First-principles data

Crystal, Space group, System, Functional, Remark, Result, measured
Ru, -, "(10-10) slab, approximately 7 Å thick, with Pt on the outermost Ru sites", PBE, -, work function 5.4 eV, -
Cr3Se4, "C2/m, monoclinic", -, PET-OMat-S (machine-learned potential), -, volume 20 Å³/atom, -
Si7C, "R3, rhombohedral", -, PBE, -, volume 16 Å³/atom, -
Zr3Al, Pm-3m, "(111) surface, 10.1 Å film", PBEsol, -, work function 4.2 eV, -
HfB2, "P-3m1, trigonal", "Y_{Hf} defect, 1 out of 18", r2SCAN, -, substitution energy 1.3 eV, -
MgCd2O3, "P3m1, trigonal", "(11-20) surface, 8.7 Å thick", HSE06, -, theoretical band gap 2.1 eV, -
In4AlP5, Cm, "neutral P vacancy (site 2 of 5), 30-atom cell, from the pure elements", PBEsol, -, defect formation energy 2.4 eV, -
Cd3SeS2, "Imm2, orthorhombic", -, PBEsol, -, volume 26 Å³/atom, -
In2GaSeS3, "P3m1, trigonal", "2D sheet, 1 monolayer", r2SCAN+D3(BJ), -, mean distance to the nearest neighbour 2.452 Å; height between the outermost atoms 9.727 Å; lattice constant a 3.940 Å, -
BiSbSTe2, "Cm, monoclinic", -, PET-OMAD-S (machine-learned potential), -, volume 30 Å³/atom, -
In2AlP3, "P-3m1, trigonal", "V_{P}⁰ defect (next to 3 Al and 3 In), 24-atom supercell", PBEsol, -, mean outward shift of the defect site's first shell of neighbours 0.118 Å; largest shift of a host atom 0.205 Å, -
TaNb2, "Fmmm, orthorhombic", "(001) surface, 7.0 Å thick", PBE, -, surface energy 2.0 J/m2, -
YAlO3, R-3c, -, HSE06, -, theoretical band gap 6.8 eV, -
alpha-NiS, P63/mmc, -, PBEsol, doubtful, mean Fermi velocity 3.549 10⁵ m/s, -
WMoC, "P3m1, trigonal", -, PBEsol, -, lattice constant a 3.031 Å; lattice constant c 4.634 Å; density 13.14 g/cm³; mean distance to the nearest neighbour 2.105 Å; shortest distance between two atoms 2.105 Å, -
HfPtS2Se2, Imm2, -, HSE06+D3(BJ)-ATM, -, theoretical band gap 1.0 eV, -
MoSSe, "P6_3mc, hexagonal", "2D sheet, 3-layer-thick film", r2SCAN+rVV10, doubtful, electron affinity 3.7 eV, -
Ga2BP3, "Cc, monoclinic", "Se_{P} defect (site 2 of 3), 1 out of 18", PET-OMat-S (machine-learned potential), -, substitution energy 0.5 eV, -
Ta2V3Si, "P6_3/mmc, hexagonal", "(10-10) surface, 12.8 Å thick", PBE, -, surface energy 2.7 J/m2, -
W2Se3S, "Cm, monoclinic", "2D sheet, 1 monolayer", LDA, -, theoretical band gap 1.7 eV, -
BiCl3, -, 2D sheet, optB88-vdW, -, electron affinity 4.6 eV, -
Ti4NbRuC3N3, "Pm, monoclinic", -, PBE, -, theoretical band gap 0.0 eV, -
HfSSe, -, 2D sheet, SCAN, -, ionization energy 6.1 eV, -
orthorhombic CaCl2, "Pnnm, orthorhombic", "(010) surface, 12.8 Å thick", PBEsol, -, electron affinity 2.6 eV, -
MnCoS2, "P-3m1, trigonal", "(10-10) surface, 11.3 Å thick", PBEsol, -, surface energy 0.7 J/m2, -
AuCuSnBi, "P3m1, trigonal", "(11-20) surface, 6.5 Å thick", LDA, -, density of states within about 0.2 eV of the Fermi level 0.527 states/eV per atom, -
KNi2Se2, "I4/mmm, tetragonal", "(100) surface, 5.8 Å thick", BLYP, -, density of states within about 0.2 eV of the Fermi level 1.465 states/eV per atom, -
B20 MnSi, -, -, LDA, -, net moment 0.4 μB/atom, saturation moment per atom 0.2 μB (magnetization measurement)
HfZrO4, "Cmmm, orthorhombic", "V_{Hf}⁰ defect, 24-atom supercell", PBE, -, largest spin moment on one atom 0.629 μB, -
alpha-MoCl3, "C2/m, monoclinic", -, PBE, -, largest spin moment on one atom 1.622 μB, -
Ti9WGe6, Amm2, "neutral Ti vacancy (site 1 of 4), 32-atom cell", PBE, -, mean outward shift of the defect site's first shell of neighbours -0.064 Å; largest shift of a host atom 0.177 Å, -
CuAl3, "Pm-3m, cubic", -, SevenNet-0 (machine-learned potential), -, volume 15 Å³/atom, -